Task: estimate the r²SCAN+D3(BJ) result for HfSn4Se10 (P-3m1, no. 164) (+1.5% biaxial strain in the (0001) plane, other dimensions held).
Answer: directionally averaged hole effective mass (harmonic mean) 0.814 m_0, strain energy 4.923 meV atom⁻¹ and average in-plane stress (tensile positive) 2.010 GPa

Task: estimate the r²SCAN-L result for AgScSiSe4 (I-4, no. 82).
Answer: directionally averaged hole effective mass (harmonic mean) 1.829 m_0